DFT results

r2SCAN+rVV10 gives a neutral O vacancy (6-fold site) in BaO$_6$Ta$_2$ in P4/mmm (supercell size: 36 atoms, reference: pure elements) a defect formation enthalpy ΔH$_f$ of 6.36 eV.
DFT (r2SCAN) gives a neutral Se vacancy (next to 1 Ti and 2 Zr) in a sheet of Se$_6$Ti$_2$Zr (supercell size: 27 atoms, reference: pure elements) a defect formation enthalpy ΔH$_f$ of 2.50 eV.
hybrid DFT (HSE06) predicts that a neutral Zn vacancy (next to 14 Zn) in HfAgZn14 in Amm2 (32-atom cell, from the pure elements) (remark: doubtful: it includes the strain energy of another functional's geometry) has a defect formation enthalpy ΔH$_f$ of 0.10 eV.
DFT (PBEsol) predicts that a neutral Mg vacancy (next to 2 Ag, 5 La, 4 Mg and 1 Pt) in AgLa$_2$Mg$_4$Pt in Amm2 (supercell size: 32 atoms, reference: pure elements) has a defect formation enthalpy ΔH$_f$ of 1.54 eV.
hybrid DFT (HSE06) gives neutral interstitial F in CaNbO$_7$Si$_2$ in C2 (supercell size: 33 atoms, reference: pure elements) (remark: doubtful: it includes the strain energy of another functional's geometry) a defect formation enthalpy ΔH$_f$ of -3.50 eV.
hybrid DFT (HSE06) predicts that a neutral Mn vacancy in B$_2$Mn$_2$Y in I4/mmm (supercell size: 25 atoms, reference: pure elements) (remark: doubtful: it includes the strain energy of another functional's geometry) has a defect formation enthalpy ΔH$_f$ of 2.12 eV.
DFT (r2SCAN) predicts that a neutral Na-on-Sn antisite (site 1 of 2) in NaLiSn2Br6 in R3 (30-atom cell, from the pure elements) (remark: doubtful: it includes the strain energy of another functional's geometry) has a defect formation enthalpy ΔH$_f$ of -1.40 eV.
DFT (PBEsol) gives a neutral Zn vacancy in Co$_3$Zn in P$\bar{6}$m2 (in the zinc-rich limit, using a cell of 36 atoms) (remark: doubtful) a defect formation enthalpy ΔH$_f$ of 1.19 eV.
PET-OMat-S (machine-learned potential) gives a neutral Fe vacancy in AuFe$_2$Hf$_5$ in I4/mcm (supercell size: 32 atoms, reference: pure elements) a defect formation enthalpy ΔH$_f$ of 1.53 eV.
PBEsol+D3(BJ) gives a neutral F vacancy in F$_3$HLi$_4$ in Pm$\bar{3}$m (supercell size: 32 atoms, reference: pure elements) a defect formation enthalpy ΔH$_f$ of 7.47 eV.
r2SCAN+SOC gives neutral antisite Ti on the Nb sublattice (site 2 of 5) in AlNb$_{14}$Ti in P4/mmm (supercell size: 32 atoms, reference: pure elements) a defect formation enthalpy ΔH$_f$ of 0.11 eV.
vdW-DF-C09 gives a neutral Nb vacancy in Rb2NbSeCl5 in I4mm (36-atom cell, from the pure elements) (remark: doubtful: it includes the strain energy of another functional's geometry) a defect formation enthalpy ΔH$_f$ of 5.38 eV.
DFT (r2SCAN) predicts that neutral antisite Se on the Te sublattice (next to 1 Cd and 3 Hg) in Cd$_2$Hg$_3$Se$_2$Te$_3$ in Cm (supercell size: 30 atoms, reference: pure elements) has a defect formation enthalpy ΔH$_f$ of -0.18 eV.
hybrid DFT (HSE06) gives a neutral Si vacancy (site 1 of 5) in ordered RuGe$_{0.125}$Si$_{0.875}$ in P4/mmm (supercell size: 32 atoms, reference: pure elements) (remark: doubtful: it includes the strain energy of another functional's geometry) a defect formation enthalpy ΔH$_f$ of 1.69 eV.
r2SCAN+D3(BJ) gives a neutral Ta vacancy (4-fold site) in Ta2W2S7Te in P1 (24-atom cell, from the pure elements) a defect formation enthalpy ΔH$_f$ of 4.47 eV.
DFT (PBEsol) predicts that a neutral Se vacancy in a sheet of CNb$_2$SSe (supercell size: 35 atoms, reference: pure elements) has a defect formation enthalpy ΔH$_f$ of 1.77 eV.
PET-MAD-S 1.6 (machine-learned potential) predicts that a neutral S vacancy in Hg$_4$S$_2$SeTe in I$\bar{4}$2m (supercell size: 32 atoms, reference: pure elements) has a defect formation enthalpy ΔH$_f$ of 1.13 eV.
DFT (PBEsol) gives neutral antisite Ti on the Ta sublattice (next to 12 Co, 2 Ta and 2 Ti) in Co$_8$NbTa$_2$Ti in Pmm2 (supercell size: 24 atoms, reference: pure elements) a defect formation enthalpy ΔH$_f$ of -0.25 eV.
AM05 gives neutral antisite Mo on the Al sublattice (next to 10 Mo and 2 Nb) in Al$_4$Mo$_9$Nb$_3$ in P$\bar{4}$m2 (supercell size: 32 atoms, reference: pure elements) (remark: doubtful: it includes the strain energy of another functional's geometry) a defect formation enthalpy ΔH$_f$ of 1.21 eV.
DFT (r2SCAN) predicts that a neutral O interstitial in Ga3Al2B3P8 in P222 (32-atom cell, from the pure elements) has a defect formation enthalpy ΔH$_f$ of -2.04 eV.
DFT (PBEsol) predicts that the neutral Ru self-interstitial in F$_6$Fr$_2$Ru in P$\bar{3}$m1 (supercell size: 27 atoms, reference: pure elements) has a defect formation enthalpy ΔH$_f$ of 4.48 eV.
DFT (LDA) predicts that neutral antisite I on the Hg sublattice in C$_2$HgIKN$_2$ in Cmcm (supercell size: 28 atoms, reference: pure elements) (remark: doubtful: it includes the strain energy of another functional's geometry) has a defect formation enthalpy ΔH$_f$ of 1.46 eV.
SG4 gives a neutral Sb vacancy (site 2 of 4) in In5Al2Sb7 in Imm2 (28-atom cell, from the pure elements) (remark: doubtful: it includes the strain energy of another functional's geometry) a defect formation enthalpy ΔH$_f$ of 2.76 eV.
DFT (r2SCAN) gives neutral antisite As on the S sublattice in AsCu$_3$S$_4$ in P$\bar{4}$3m (supercell size: 32 atoms, reference: pure elements) a defect formation enthalpy ΔH$_f$ of 1.07 eV.
DFT (PBEsol) predicts that neutral interstitial O in A15 PtTa$_3$ (in the tantalum-rich limit, using a cell of 32 atoms) has a defect formation enthalpy ΔH$_f$ of -2.30 eV.
hybrid DFT (HSE06) gives a neutral Pb vacancy (site 2 of 8) in ordered PbS$_{0.625}$Se$_{0.375}$ in Pmm2 (supercell size: 32 atoms, reference: pure elements) (remark: doubtful: it includes the strain energy of another functional's geometry) a defect formation enthalpy ΔH$_f$ of 2.68 eV.
DFT (r2SCAN) predicts that neutral antisite Rh on the Ga sublattice in Ga$_3$PdRh$_2$Sc$_3$ in P31m (supercell size: 27 atoms, reference: pure elements) has a defect formation enthalpy ΔH$_f$ of 0.48 eV.
r2SCAN+rVV10 gives neutral antisite Fe on the Al sublattice in AlFeRu$_2$ in P4/mmm (supercell size: 32 atoms, reference: pure elements) a defect formation enthalpy ΔH$_f$ of 1.69 eV.
PET-OMat-S+D3(BJ) (machine-learned potential) predicts that neutral antisite Li on the Cd sublattice in CdLi$_4$P$_2$ in R$\bar{3}$m (supercell size: 28 atoms, reference: pure elements) has a defect formation enthalpy ΔH$_f$ of 0.33 eV.
hybrid DFT (HSE06) predicts that neutral antisite Ge on the Ru sublattice in GeLaPRu$_2$ in I4mm (supercell size: 25 atoms, reference: pure elements) (remark: doubtful: it includes the strain energy of another functional's geometry) has a defect formation enthalpy ΔH$_f$ of 3.32 eV.
DFT (r2SCAN) predicts that neutral antisite Se on the Hf sublattice in HfPtSe$_2$Te$_2$ in P$\bar{3}$m1 (supercell size: 24 atoms, reference: pure elements) (remark: doubtful: it includes the strain energy of another functional's geometry) has a defect formation enthalpy ΔH$_f$ of 4.18 eV.
r2SCAN+rVV10 gives neutral antisite Al on the vanadium sublattice in Al$_2$MnV in P4/mmm (supercell size: 32 atoms, reference: pure elements) (remark: doubtful: it includes the strain energy of another functional's geometry) a defect formation enthalpy ΔH$_f$ of 0.09 eV.